Computed values

Compound	Symmetry	Theory	Cell volume per atom [A^3/atom]
TaMo2C2	P63cm	r²SCAN	11.9